Mn3FeCo4 (#123) by r2SCAN -> bulk elastic modulus 205 GPa
dizirconium carbide (Zr2C) (#164) by PBEsol -> bulk elastic modulus 121 GPa
YZn15V16O48 (P1) by r²SCAN+U -> bulk elastic modulus 139 GPa
ScAsO3 (#62) by r2SCAN -> bulk elastic modulus 137 GPa
zeta-Cu10Sb3 by r2SCAN -> bulk elastic modulus 115 GPa
silver zinc tin sulfide (Ag2ZnSnS4) (#82) by r2SCAN -> bulk elastic modulus 62 GPa
Fe2VSe3 (Cmcm) by r2SCAN -> bulk elastic modulus 83 GPa
TiIn7Ga8Sb16 (#121) by r²SCAN+rVV10 -> bulk elastic modulus 50 GPa
Li4Mo3O8 (#5) by r²SCAN+U+rVV10 -> bulk elastic modulus 79 GPa
indium manganite (MnInO3) (#185) by r²SCAN+U -> bulk elastic modulus 185 GPa
Ti2Ni3Zn (#164) by r2SCAN -> bulk elastic modulus 172 GPa
Sc3Hf2Sb3 (P63/mcm) by r²SCAN+rVV10 -> bulk elastic modulus 99 GPa
Sc5Ni4Ge6 (Immm) by r²SCAN+rVV10 -> bulk elastic modulus 125 GPa
LuIr2 (#227) by r2SCAN -> bulk elastic modulus 226 GPa
Li4SrN2 (I41/amd) by r2SCAN -> bulk elastic modulus 57 GPa
Hf3Al3N (#227) by r2SCAN -> bulk elastic modulus 153 GPa
Zr3CdC2 (#194) by r2SCAN -> bulk elastic modulus 133 GPa
magnesium metasilicate (MgSiO3) (#15) by r2SCAN -> bulk elastic modulus 107 GPa [measured: MgSiO3 (ilmenite): bulk modulus = 212 GPa (isothermal)]
CuGa2Te4 (#121) by r²SCAN+rVV10 -> bulk elastic modulus 39 GPa
LiEuH3 (#221) by r2SCAN -> bulk elastic modulus 49 GPa
CaCu2Zn3 (#191) by r2SCAN -> bulk elastic modulus 85 GPa
C11b Zr2Pd by r2SCAN -> bulk elastic modulus 130 GPa
Fe8Ni (R-3) by r2SCAN -> bulk elastic modulus 186 GPa
Sr2CaRh (#63) by r2SCAN -> bulk elastic modulus 21 GPa
Co6Sn2B (#225) by r2SCAN -> bulk elastic modulus 167 GPa
BaSrCaIn6O12 (#174) by r2SCAN -> bulk elastic modulus 147 GPa
rubidium chromate (Rb2CrO4) (#62) by r2SCAN -> bulk elastic modulus 28 GPa
TlCuHfSe3 (#63) by r2SCAN -> bulk elastic modulus 42 GPa
Nd2InTe (#166) by r²SCAN+rVV10 -> bulk elastic modulus 56 GPa
K2TiS3 (#15) by r²SCAN+rVV10 -> bulk elastic modulus 31 GPa
Cu8NiV7O32 (#8) by r²SCAN+U+rVV10 -> bulk elastic modulus 75 GPa
barite (barium sulfate) by r2SCAN -> bulk elastic modulus 59 GPa [measured: bulk modulus = 55 GPa (barite, single crystal, 298 K, adiabatic)]